{"formula": "Hf2CN", "sg": "P4/mmm", "xc": "DFT-LDA", "incompressibility [GPa]": 289}